Computed values

| Crystal | Symmetry | Case | lab value | Theory | Remark | Result |
|---|---|---|---|---|---|---|
| AlCsAsH | P3m1 | (0001) plane strained biaxially by +2.4%, remaining dimensions unchanged | - | hybrid DFT (HSE06) | - | nearest-neighbor distance averaged over all atoms 2.177 Å; shortest As nearest-neighbour distance 2.553 Å; longest As–X distance (X = first-shell neighbor) 2.553 Å |
| SnCuCo | I4mm | at p = 8 GPa | - | PBEsol+SOC | - | density of states within about 0.2 eV of the Fermi energy 0.575 states/eV per atom; highest spin magnetic moment among all atomic sites 0.677 μ_B; maximum absolute local orbital moment 0.069 μ_B |
| PtCa2O4 | Cmmm | at p = 3 GPa | - | hybrid DFT (HSE06) | - | computed smallest valence-to-conduction band gap at the same k-point 3.482 eV |
| Ga2Hf2Fe | P4/mbm | - | - | rSCAN | - | net spin moment 0.3 μ_B/atom |
| TiRu4W3 | I4/mmm | - | - | PET-OMat-S (machine-learned potential) | - | lowest q = 0 optical phonon frequency ν_opt (minus sign if imaginary) 94.23 cm^-1 |
| Rb3SbF6 | R3 | biaxial ε_∥ = -2%, (0001) plane | - | DFT (r2SCAN) | - | electron effective mass 1.88 mₑ |
| K2CuC2O6 | Fdd2 | at 6 GPa | - | HISS | - | highest spin magnetic moment among all atomic sites 0.775 μ_B |
| carbon diselenide (CSe2) | P-3m1 | - | - | rev-vdW-DF2 | - | reflectance R at λ = 589 nm 58.36 %; real refractive index (589 nm) 2.703; extinction coefficient at 589 nm 3.501; real refractive index (193 nm) 0.432; extinction coefficient at 193 nm 2.310 |
| BiIn2Cu2Co2Sb | P1 | - | - | DFT (r2SCAN) | - | density of states within about 0.4 eV of the Fermi energy 0.546 states/eV per atom |
| VTiZrN3 | P3m1 | - | - | DFT (PBEsol) | - | volume 10 A^3/atom |
| Ta4Pd | I4/m | - | - | PBEsol+DMFT | - | computed bandgap 0.0 eV |
| TeSe3O8 | Pm | uniaxial [010] strain of +2% | - | DD-r²SCANH | - | computed smallest valence-to-conduction band gap at the same k-point 5.676 eV; median photon energy hν for optical transitions 9.058 eV |
| Sn2Cu3Pd4 | C2/m | biaxial ε_∥ = -2%, (100) plane | - | DFT (r2SCAN) | - | volume 15 A^3/atom |
| Fe4IrPdGe2 | P-4m2 | - | - | hybrid DFT (HSE06) | - | density of states within about 0.2 eV of the Fermi energy 0.318 states/eV per atom; DOS spin polarization near E_F -9.50 %; highest spin magnetic moment among all atomic sites 3.162 μ_B |
| W2N3 | P63/mmc | +3.6% uniaxial strain along [0001], other dimensions held | - | HSE06+D3(BJ) | - | computed bandgap 0.0 eV |
| Cd2BO3F | R-3c | - | - | AM05 | - | ΔE_f -1.7 eV atom⁻¹ |
| Ga4Nb3Ti | Pmm2 | biaxial ε_∥ = +1%, (001) plane | - | DFT (PBEsol) | - | density of states within about 0.2 eV of the Fermi energy 0.422 states/eV per atom; strain energy 3.089 meV per atom; average in-plane normal stress (+ tensile, − compressive) 2.998 GPa |
| NiRhCo6 | Pmm2 | - | - | DFT (PBEsol) | - | volume 11 A^3/atom |
| Cu2Ni3Co3Nb4 | Pm | biaxial ε_∥ = -1.6%, (001) plane | - | DFT (r2SCAN) | - | longest Nb–X distance (X = first-shell neighbor) 2.968 Å; out-of-plane strain normal to (001) 1.342 % |
| VTiW2O8 | Cmmm | - | - | hybrid DFT (HSE06) | not the ground state | ΔE_f -2.4 eV atom⁻¹ |
| SnLaTe3 | P-31m | - | - | MACE-MPA-0+D3(BJ) (machine-learned potential) | - | modulus of rigidity (Hill average) 13.44 GPa; Hill-averaged Young's modulus 34.46 GPa; c11 58.23 GPa; c12 18.62 GPa; c13 15.53 GPa; c33 31.96 GPa |
| ordered Ba0.5Ca1.5Rh3Cu | R3m | uniaxial [0001] strain of -2.4% | - | r²SCAN+SOC | - | density of states within about 0.4 eV of the Fermi energy 0.846 states/eV per atom |
| Ga3NiZr2 | R-3m | - | - | PET-OMat-S (machine-learned potential) | - | K_0 121 GPa |
| FeCe2Ge4 | Amm2 | uniaxial [100] strain of +2% | - | GAM | - | net spin moment 0.5 μ_B/atom |
| chalcopyrite copper gallium telluride | I-42d | uniaxial [100] strain of -1.5% | - | DFT (r2SCAN) | - | volume 27 A^3/atom |
| TiPdSi | P-62m | - | - | MACE-MPA-0 (machine-learned potential) | - | K_0 151 GPa |
| Ru8Ge | I4/mmm | - | - | DFT (PBEsol) | - | ΔE_f 0.1 eV atom⁻¹ |
| PbH4 | I-43m | - | - | HSE06+D3 | doubtful | hole conductivity effective mass (directional harmonic mean) 0.917 mₑ |
| LaLuO3 | P3m1 | - | LaLuO3 (perovskite, Pnma): optical gap 5.6 eV | DFT (LDA) | - | computed bandgap 4.0 eV |
| In3Se2S | P3m1 | - | - | DFT (LDA) | doubtful: the gap is so narrow that the bands may be inverted | electron effective mass 0.07 mₑ |
| ordered TiTa0.5Nb0.5NiGe5 | I4/mmm | - | - | DFT (PBEsol) | - | crystallographic density D_x 8.140 g/cm³; nearest-neighbor distance averaged over all atoms 2.484 Å; a 5.515 Å; length of lattice vector c 16.28 Å; average distance from the Ge site to its 12 nearest neighbors 2.826 Å |
| In2PdF5 | P4/mmm | biaxial ε_∥ = -1%, (001) plane | - | DFT (r2SCAN) | - | a 5.879 Å; length of lattice vector c 4.249 Å; crystallographic density D_x 4.874 g/cm³; nearest-neighbor distance averaged over all atoms 2.226 Å; shortest F nearest-neighbour distance 1.961 Å; longest F–X distance (X = first-shell neighbor) 2.124 Å |